Simulation summary

Y₃Te₂S₂ [C2/m] was studied in PET-OMat-S (machine-learned potential), where its shear modulus (Hill average) equals 27.12 GPa, its Young's modulus (Hill average) equals 68.80 GPa, its Poisson's ratio (Hill average) equals 0.269, its longitudinal speed of sound in a polycrystal equals 4.156 km/s, its transverse speed of sound in a polycrystal equals 2.338 km/s and its elastic Debye temperature equals 255.0 K.

Within r²SCAN, Ru₃Co₆Cu₅ [P3m1] (remark: doubtful) is found to have a shear modulus (Hill average) of 80.51 GPa, a Young's modulus (Hill average) of 213.6 GPa, an elastic constant C11 of 340.9 GPa, an elastic constant C12 of 175.1 GPa, an elastic constant C13 of 123.8 GPa and an elastic constant C33 of 328.7 GPa.

In the lab, Ni2Si (Pnma) shows a Young's modulus of 160.88 GPa. Within MACE-MPA-0 (machine-learned potential), dinickel silicide (Ni₂Si) [P6̄2m] is found to have a shear modulus (Hill average) of 75.14 GPa, a Young's modulus (Hill average) of 199.7 GPa, an elastic constant C11 of 311.8 GPa, an elastic constant C12 of 165.5 GPa, an elastic constant C13 of 160.4 GPa and an elastic constant C33 of 204.6 GPa.

Ni₂SnO₄ [Fd3̄m] was studied in PBEsol, where its shear modulus (Hill average) equals 47.42 GPa, its Young's modulus (Hill average) equals 131.1 GPa, its elastic constant C11 equals 225.9 GPa, its elastic constant C12 equals 165.2 GPa, its elastic constant C44 equals 63.93 GPa and its highest zone-centre vibration of the computed cell equals 604.6 cm⁻¹.

Within SevenNet-0+D3(BJ) (machine-learned potential), SnPtS₃Se [Cm] is found to have a shear modulus (Hill average) of 13.70 GPa, a Young's modulus (Hill average) of 36.19 GPa and a Poisson's ratio (Hill average) of 0.321.

Within PET-OMat-S (machine-learned potential), Zr₃Au₂Zn₄ [C2/m] is found to have a shear modulus (Hill average) of 52.50 GPa, a Young's modulus (Hill average) of 135.8 GPa, a Poisson's ratio (Hill average) of 0.293, a longitudinal speed of sound in a polycrystal of 4.301 km/s, a transverse speed of sound in a polycrystal of 2.326 km/s and an elastic Debye temperature of 296.7 K.

Within EAM (force field), TaMo₂W₆ [Imm2] is found to have a shear modulus (Hill average) of 135.9 GPa, a Young's modulus (Hill average) of 350.9 GPa, a highest zone-centre vibration of the computed cell of 236.9 cm⁻¹, an energy of mixing from TaW8 and TaMo8 in the I4/mmm structure of 0.208 meV/atom, a Poisson's ratio (Hill average) of 0.291 and a longitudinal speed of sound in a polycrystal of 5.210 km/s.

Within PET-OMat-S (machine-learned potential), NaLa2TlSe2S2 [P2/m] is found to have a shear modulus (Hill average) of 19.31 GPa, a Young's modulus (Hill average) of 49.05 GPa, a highest zone-centre vibration of the computed cell of 225.3 cm⁻¹, an energy of mixing from NaLa2TlSe4 and NaLa2TlS4 in the P2/m structure of 8.969 meV/atom, a Poisson's ratio (Hill average) of 0.270 and a longitudinal speed of sound in a polycrystal of 3.485 km/s.

Within PET-OMAD-S (machine-learned potential), LiAl₃In₂S₄Se₄ [P4̄] is found to have a shear modulus (Hill average) of 18.49 GPa, a Young's modulus (Hill average) of 46.09 GPa, a highest zone-centre vibration of the computed cell of 450.6 cm⁻¹, an energy of mixing from LiIn5S4Se4 and LiAl5S4Se4 in the P-42m structure of 5.659 meV/atom, a Poisson's ratio (Hill average) of 0.246 and a longitudinal speed of sound in a polycrystal of 3.801 km/s.

Within HSE06, RbTlIn₂I₄ [P2/m] is found to have a shear modulus (Hill average) of 5.53 GPa, a Young's modulus (Hill average) of 14.51 GPa, a Poisson's ratio (Hill average) of 0.312, a longitudinal speed of sound in a polycrystal of 2.089 km/s, a transverse speed of sound in a polycrystal of 1.091 km/s and an elastic Debye temperature of 101.5 K.

Li₄Sr₂AsPH₂ [Amm2] was studied in WC, where its shear modulus (Hill average) equals 31.49 GPa, its Young's modulus (Hill average) equals 75.21 GPa, its energy of mixing from Li2SrAsH and Li2SrPH in the Cmcm structure equals 1.430 meV/atom, its Poisson's ratio (Hill average) equals 0.194, its longitudinal speed of sound in a polycrystal equals 5.148 km/s and its transverse speed of sound in a polycrystal equals 3.171 km/s.

Within SevenNet-0 (machine-learned potential), Zr₄AsSe₃S₂ [C2/m] is found to have a shear modulus (Hill average) of 26.51 GPa, a Young's modulus (Hill average) of 68.74 GPa, a highest zone-centre vibration of the computed cell of 284.3 cm⁻¹, an energy of mixing from Zr4AsSe5 and Zr4AsS5 in the C2/m structure of -3.787 meV/atom, a Poisson's ratio (Hill average) of 0.297 and a longitudinal speed of sound in a polycrystal of 4.178 km/s.

Within MACE-MPA-0 (machine-learned potential), Fe₃Co₃Ga₂ [Pmmm] is found to have a shear modulus (Hill average) of 81.24 GPa, a Young's modulus (Hill average) of 212.5 GPa and a Poisson's ratio (Hill average) of 0.308.

Within MACE-MPA-0 (machine-learned potential), TaMn₂Co₃ [Cmmm] is found to have a shear modulus (Hill average) of 73.48 GPa, a Young's modulus (Hill average) of 195.1 GPa, a Poisson's ratio (Hill average) of 0.328, a longitudinal speed of sound in a polycrystal of 5.331 km/s, a transverse speed of sound in a polycrystal of 2.699 km/s and an elastic Debye temperature of 384.8 K.

Within MACE-MPA-0 (machine-learned potential), HfTi₂Fe₃Ir₂RhGa₃ [Cm] is found to have a shear modulus (Hill average) of 82.03 GPa, a Young's modulus (Hill average) of 214.8 GPa, a highest zone-centre vibration of the computed cell of 233.2 cm⁻¹, an energy of mixing from HfTi2Fe3Rh3Ga3 and HfTi2Fe3Ir3Ga3 in the Imm2 structure of 0.813 meV/atom, a Poisson's ratio (Hill average) of 0.309 and a longitudinal speed of sound in a polycrystal of 5.132 km/s.

Zn₂Ge₃O₈ [C2/m] was studied in rigid-ion Morse (force field), where its shear modulus (Hill average) equals 62.53 GPa, its Young's modulus (Hill average) equals 166.5 GPa, its Poisson's ratio (Hill average) equals 0.332, its longitudinal speed of sound in a polycrystal equals 6.509 km/s, its transverse speed of sound in a polycrystal equals 3.267 km/s and its elastic Debye temperature equals 499.9 K.

Ir₈Cu [I4/mmm] was studied in PET-OMAD-S (machine-learned potential), where its shear modulus (Hill average) equals 196.5 GPa, its Young's modulus (Hill average) equals 496.6 GPa, its elastic constant C11 equals 622.2 GPa, its elastic constant C12 equals 186.1 GPa, its elastic constant C13 equals 239.1 GPa and its elastic constant C33 equals 575.7 GPa.

CdHg₆SeTe₆ [Imm2] was studied in r²SCAN, where its shear modulus (Hill average) equals 13.84 GPa, its Young's modulus (Hill average) equals 37.35 GPa, its Poisson's ratio (Hill average) equals 0.349, its longitudinal speed of sound in a polycrystal equals 2.834 km/s, its transverse speed of sound in a polycrystal equals 1.365 km/s and its elastic Debye temperature equals 140.3 K.

Within MACE-MPA-0 (machine-learned potential), Ni₂CuAg₅Al₂ [Pm] is found to have a shear modulus (Hill average) of 30.66 GPa, a Young's modulus (Hill average) of 82.71 GPa, a highest zone-centre vibration of the computed cell of 253.3 cm⁻¹, an energy of mixing from NiCu3Al and NiAg3Al in the R3m structure of 24.24 meV/atom, a Poisson's ratio (Hill average) of 0.349 and a longitudinal speed of sound in a polycrystal of 4.001 km/s.

Cs₂MgSn [Cmcm] was studied in PET-OMat-S (machine-learned potential), where its shear modulus (Hill average) equals 4.49 GPa, its Young's modulus (Hill average) equals 11.73 GPa, its highest zone-centre vibration of the computed cell equals 278.9 cm⁻¹, its Poisson's ratio (Hill average) equals 0.306, its longitudinal speed of sound in a polycrystal equals 2.148 km/s and its transverse speed of sound in a polycrystal equals 1.135 km/s.

RhCu5 [Cmmm] was studied in PET-MAD-S 1.6 (machine-learned potential), where its shear modulus (Hill average) equals 58.90 GPa, its Young's modulus (Hill average) equals 156.2 GPa, its Poisson's ratio (Hill average) equals 0.326, its longitudinal speed of sound in a polycrystal equals 4.836 km/s, its transverse speed of sound in a polycrystal equals 2.459 km/s and its elastic Debye temperature equals 358.9 K.

Within PBEsol, LiBrF₄ [I4̄] is found to have a shear modulus (Hill average) of 4.24 GPa, a Young's modulus (Hill average) of 10.87 GPa, an elastic constant C11 of 26.62 GPa and an elastic constant C12 of -4.13 GPa.

Sc₄Zr₃TiCo₈ [Pm3̄m] was studied in SevenNet-0 (machine-learned potential), where its shear modulus (Hill average) equals 24.26 GPa, its Young's modulus (Hill average) equals 68.86 GPa, its highest zone-centre vibration of the computed cell equals 234.5 cm⁻¹, its energy of mixing from ScTiCo2 and ScZrCo2 in the Fm-3m structure equals 2.925 meV/atom, its Poisson's ratio (Hill average) equals 0.419 and its longitudinal speed of sound in a polycrystal equals 5.186 km/s.

Within MACE-MPA-0 (machine-learned potential), ZrTi₂Pt₉ [P3̄m1] is found to have a shear modulus (Hill average) of 103.8 GPa, a Young's modulus (Hill average) of 272.9 GPa, a highest zone-centre vibration of the computed cell of 221.2 cm⁻¹, an energy of mixing from TiPt3 and ZrPt3 in the Pm-3m structure of 11.77 meV/atom, a Poisson's ratio (Hill average) of 0.314 and a longitudinal speed of sound in a polycrystal of 4.739 km/s.